{"formula": "zinc-blende InSb", "sg": "F-43m", "case": "(110) surface, 9.3 Å film", "xc": "DFT-LDA", "remark": "doubtful: it includes the strain energy of another functional's geometry", "surface energy γ [J/m2]": 0.5}
{"formula": "Mo2V2S5Se3", "sg": "P3m1", "case": "As substituting for Se (site 2 of 3), 16.7% As", "xc": "DFT-LDA", "density of states N(E) averaged over approximately EF ± 0.4 eV [states/eV per atom]": 0.484, "spin polarization near the Fermi level [%]": -3.62, "total spin magnetic moment of the cell [Bohr magnetons]": 1.247, "largest single-site spin moment (m_max) [Bohr magnetons]": 0.387}
{"formula": "corundum-type In2O3(0001)", "sg": "#167", "case": "12.1 Å thick", "experiment": "In2O3 (Ia-3): ionisation energy 8.15 eV", "xc": "HSE06@PBE", "ionization potential [eV]": 7.3}
{"formula": "BaNi2As2", "sg": "C2/m", "case": "(001) surface, 11.7 Å film", "xc": "GGA-PBE", "WF [eV]": 4.2}
{"formula": "ordered Cd0.5Zn0.5Cl2", "sg": "#12", "case": "nanosheet, 1-layer", "xc": "PBEsol+D3(BJ)", "electron affinity (EA) [eV]": 3.5}
{"formula": "ordered Hf0.25Ti0.75O2", "sg": "#21", "xc": "MACE-MPA-0 (machine-learned potential)", "cell volume per atom [Å³/atom]": 12}
{"formula": "YInAl2O6", "sg": "#155", "xc": "GW (G0W0@PBEsol)", "theoretical band gap [eV]": 4.0}
{"formula": "fcc Ca(110)", "case": "9.6 Å thick", "xc": "GGA-PBEsol", "surface energy γ [J/m2]": 0.6}
{"formula": "stishovite (SiO2)", "sg": "#136", "case": "(001) facet, 6.7 Å thick", "experiment": "SiO2 (phase not stated): mean surface energy 0.2577 J/m² (powder, filler surface in air, sum of dispersion and polar components, gravimetric wetting measurement)", "xc": "GGA-PBE", "remark": "doubtful: it includes the strain energy of another functional's geometry", "surface energy γ [J/m2]": 2.6}
{"formula": "Ag5Hg", "sg": "#156", "case": "Au on the Ag site (Au_Ag) (site 6 of 10), Au doping level: 10%", "xc": "GGA-PBE", "density of states N(E) averaged over approximately EF ± 0.4 eV [states/eV per atom]": 0.273}
{"formula": "FeOCl-type TiNBr", "case": "nanosheet, thickness of 2 layers", "xc": "DFT-LDA", "ionization potential [eV]": 6.3}
{"formula": "GeSiO4", "sg": "P21/c", "case": "(010) surface, 4.4 Å film", "xc": "HSE06@PBE", "theoretical min. direct gap [eV]": 4.826}